DFT results

compound  case  theory  remark  result
N-doped Si (Fd-3m, 3.9×10²⁰ cm⁻³, 0.781 at.% substitutional N)  non-SOC calculation, ordered array of charge-neutral dopants, undoped r2SCAN cell parameters, dopant point group 3m  LAK on r2SCAN geometries  not checked against measurements; another form is close in energy, and other methods may prefer it  dopant-induced VB edge shift (host-core reference) -0.006 eV; unfolded spectral weight of the valence band maximum 92 %; atom-projected weight of N at the valence band edge E_V 0.9 %; E_v(minority spin) − E_v(majority spin) -0.010 eV; energy shift of the bottom of the conduction band on doping, with the cores of the host atoms lined up -0.043 eV; remaining spectral weight at the bottom of the conduction band 52 %
gas-phase ion-pair formation e⁻ + Se(tBu)Cl → Se(tBu)⁺ + Cl⁻ + e⁻  -  B2GP-PLYP-D3(BJ)//ωB97X-D3(BJ)  not checked against measurements  thermochemical threshold at 0 K 7.53 eV
a-InGaZnO4 at a low density of 5.53 g/cm³  O atom (bonded to 1 Ga and 2 Zn; 1.96 Å from the defect) at interstitial H (charge +1; as a hydroxyl; nearest metals Zn at 2.5 Å, Ga at 2.5 Å, Zn at 2.5 Å, Ga at 2.7 Å and Zn at 3.0 Å)  DFT (r2SCAN)  not checked against measurements; a learned potential made the glass; without the cell's charged background, about 0.2 eV higher per unit of positive charge; with the core hole its sign may differ  initial-state chemical shift of the O 1s binding energy from its mean in the defect-free film 0.41 eV; change in the atom's initial-state O 1s binding energy on introducing the defect 0.51 eV
the Si-terminated fluorite CoSi2(111) / 8.2 H atoms per nm² / Si-terminated fluorite CoSi2(111) junction  listed from the bottom up, close-packed rows parallel, the two leads aligned  r2SCAN + Landauer transport  this method missed its lab check on sharp joins of pure metals; an idealized interface  ASR (area-specific resistance) 2.52 fΩ m²; average probability of electron reflection 67.6 %; Landauer conductance divided by cross-sectional area 0.2683 ×10¹⁵ S/m²
reaction Mo3Si(s) + MoO2Br2(g) → MoBr2(s) + SiO2(s) + 3 Mo(s)  -  optB88-vdW//rev-vdW-DF2  this method missed its lab check, putting depositions too far uphill  electronic reaction energy ΔE_r -4.12 eV; thermodynamic driving force as ΔG of reaction at 200 °C, each gas at 1 bar -2.89 eV; thermodynamic driving force as ΔG of reaction at 300 °C, each gas at 1 bar -2.66 eV; thermodynamic driving force as ΔG of reaction at 400 °C, each gas at 1 bar -2.43 eV
interstitial H in amorphous In-Zn oxide (In:Zn = 1:3)  Fermi level at the conduction band minimum, against ½H2  hybrid DFT (HSE06)  a learned potential made the glass; not checked against measurements  spread (σ) between samples of the formation energy at the lowest-energy site, charge state +1 0.24 eV; standard deviation across samples of the formation energy at the most stable site in charge state -1 (hydride only for charge -1) 0.08 eV
the gas-phase dissociative electron attachment e⁻ + RuCl2(OH) → RuCl2 + OH⁻  -  ωB97M-V//ωB97X-D3(BJ)  not checked against measurements; a ground state's spin is unsure  thermochemical threshold at 0 K 0.70 eV
TiO2 in the anatase structure with Ti-site substitution of 3 Te per 8 f.u.  P1, one SQS, σ_ij = 0  r2SCAN+rVV10  not checked against measurements; the anatase cell is partly reconstructed  shortest lattice parameter 3.645 Å; intermediate unit-cell dimension 3.827 Å; maximum lattice parameter 11.230 Å; formula-unit volume 38.41 Å^3; maximum displacement from an ideal lattice site 1.59 Å